When NaCuIrBr6 [P-31c] is calculated with r²SCAN+rVV10, the saturation magnetization is 0.050 T and the Fermi-level spin polarization is -100 %.